DFT results

Co2AgAl intermetallic [No. 156], +1% uniaxial strain along [1-100] by rMS-RPBEl -> theoretical band gap Eg 0.00 eV
BSi2As [No. 122], +1.5% biaxial strain in the (001) plane, other dimensions held by evGW0@r²SCAN -> theoretical band gap Eg 0.68 eV
magnesium cadmium telluride (MgCdTe2) [No. 115], -1.2% biaxial strain in the (001) plane by evGW0@r²SCAN -> theoretical band gap Eg 2.81 eV
Rb2PdCl3Br [Amm2] by DD-RSH-CAM -> theoretical band gap Eg 5.77 eV
SnSi3O8 [No. 65] by DD-r²SCANH -> theoretical band gap Eg 6.97 eV
magnesium lead fluoride (MgPbF6) [No. 148] by DD-r²SCANH -> theoretical band gap Eg 8.62 eV
Cd2Hg3STe4 [No. 8], -1.6% uniaxial strain along [010] by HSE06 -> theoretical band gap Eg 0.32 eV
hexagonal ZnSe by r²SCANh -> theoretical band gap Eg 2.53 eV [experimental value: band gap 2.8 eV (wurtzite)]
calcium aluminum telluride (CaAl2Te4) [No. 125], +1% biaxial strain in the (001) plane, other dimensions held by WC -> theoretical band gap Eg 1.19 eV
TiWGeSi3 [C2] by MS0 -> theoretical band gap Eg 0.00 eV
iridium nickel silicide (IrNiSi2) [No. 31] by HSE06 -> theoretical band gap Eg 0.00 eV
In3GaAsPSb2 [No. 8] by HISS+SOC -> theoretical band gap Eg 0.31 eV
sodium lanthanum osmium hydride (NaLaOsH6) [No. 216] by HSE06 -> theoretical band gap Eg 3.73 eV
strontium platinum hydride (Sr2PtH4) [No. 139], -2% biaxial strain in the (001) plane by optB88-vdW -> theoretical band gap Eg 1.02 eV
cadmium mercury zinc oxide (Cd2HgZn3O6) [No. 156] by CAM-B3LYP -> theoretical band gap Eg 3.33 eV
Ta2SiP3 [P-4m2] by HSE06 -> theoretical band gap Eg 0.00 eV